Calculated properties

PBE+D3(BJ) run on selenium (space group #12), at 1.5 GPa finished: mass per unit volume = 6.081 g/cm3, average nearest-neighbour interatomic distance = 2.659 Å, d_min(Se–any atom) = 2.645 Å; vs measured: Se (hexagonal (metallic), P3121) at ambient pressure: density 4.79 g/cm³
DFT-PBE run on InSb2AlN4 (space group P3m1) finished: mass per unit volume = 5.667 g/cm3, average nearest-neighbour interatomic distance = 2.099 Å, a-axis length = 3.362 Å